Calculated properties

Task: estimate the r²SCAN result for Cd2Mg2S3Se in Pmm2.
Answer: static dielectric constant 7.7

Task: estimate the r2SCAN+D3(BJ) result for Li2RhO2F in P-3m1.
Answer: static dielectric constant 15.4

Task: estimate the r2SCAN+D3(BJ) result for Li2H4O2BrI in Pmm2 (+0.5% uniaxial strain along [001]).
Answer: static dielectric constant 11.6

Q: What does PBEsol give for AgCuAl2S4 in I-42m (remark: doubtful)?
A: The static dielectric constant is 8.6.

Task: estimate the PBEsol result for K3Cu3As2 in R-3m (remark: doubtful).
Answer: static dielectric constant 12.8

Q: What does PBEsol give for CsKLuInCl6 in R3?
A: The static dielectric constant is 11.3.

Task: estimate the PBEsol result for Al3GaSi2O10 in Pnn2.
Answer: static dielectric constant 7.9

Task: estimate the r2SCAN+D3(BJ) result for YGa2AlN4 in Pmm2 (lattice fixed to that of ScGa2AlN4).
Answer: static dielectric constant 10.4

Task: estimate the r²SCAN result for cubic ZnO2 (-0.5% (110) biaxial strain).
Answer: static dielectric constant 9.8

Task: estimate the PBEsol result for MgBe3Se4 in P-43m.
Answer: static dielectric constant 8.2

Q: What does r2SCAN+D3(BJ)-ATM give for GaAlSb2 in Pmm2 (remark: doubtful)?
A: The static dielectric constant is 13.5.

Task: estimate the PBEsol+D3(BJ) result for CdMg3S4 in Pmm2.
Answer: static dielectric constant 7.1

Task: estimate the PBEsol result for Na2TlInF6 in R3.
Answer: static dielectric constant 8.2

Task: estimate the PBEsol result for RbHS in Cmc2_1 (at 3 GPa).
Answer: static dielectric constant 6.4

Task: estimate the PBEsol result for Sn3AsO4F3 in R3 (lattice fixed to that of Sn3PO4F3).
Answer: static dielectric constant 19.4

Q: What does PBEsol give for CaBeSi2As4 in I-4 (remark: doubtful)?
A: The static dielectric constant is 14.9.

Q: What does PBEsol give for Zn3CdO2S2 in C2 (+2% (001) biaxial strain) (remark: doubtful)?
A: The static dielectric constant is 11.5.

Task: estimate the r2SCAN+D3(BJ)-ATM result for CsRb5OTe2 in Cm.
Answer: static dielectric constant 8.8

Q: What does r²SCAN give for LaCuSnS3 in P2_1/m (remark: doubtful: it relaxed to a cell whose proportions differ from the given one's by over 8%)?
A: The static dielectric constant is 17.5.

Q: What does r²SCAN give for Hf2ZrSe5S in Cm (remark: doubtful)?
A: The static dielectric constant is 36.8.

Q: What does PBEsol give for CsRbHOCl in P1?
A: The static dielectric constant is 8.4.

Q: What does r²SCAN give for RbNaMgO2 in C2/c?
A: The static dielectric constant is 10.5.

Q: What does PBEsol give for CuAl2Se3Cl in Cm (remark: doubtful)?
A: The static dielectric constant is 8.0.

Task: estimate the r²SCAN result for chalcopyrite ZnGeP2 in I-42d (applied [100]–[001] shear of +1.12%).
Answer: static dielectric constant 12.2
In the lab, unstrained ZnGeP2 (chalcopyrite, I-42d) shows a static permittivity of 11.48.

Task: estimate the PBEsol result for ZnS in P6_3mc.
Answer: static dielectric constant 9.0
In the lab, ZnS (sphalerite, F-43m) shows a static permittivity of 7.9 (above 1 MHz).

Q: What does r2SCAN+D3(BJ)-ATM give for Ag2SiS3 in Cmc2_1?
A: The static dielectric constant is 9.1.

Task: estimate the r²SCAN result for KYS2 in P-3m1 (lattice fixed to that of KBiS2).
Answer: static dielectric constant 12.1

Q: What does r2SCAN+D4 give for Si2CN4 in Aea2 (-0.5% biaxial strain in the (001) plane)?
A: The static dielectric constant is 6.4.

Q: What does r²SCAN give for FrK4Br5 in Immm (+1.2% [010] uniaxial strain)?
A: The static dielectric constant is 6.3.

Task: estimate the r²SCAN result for LuTlSSe in P-6m2.
Answer: static dielectric constant 23.0

Q: What does PBEsol give for Cs2TaOF5 in I4mm?
A: The static dielectric constant is 7.4.

Q: What does PBEsol give for NaRb2TlF6 in R-3?
A: The static dielectric constant is 10.1.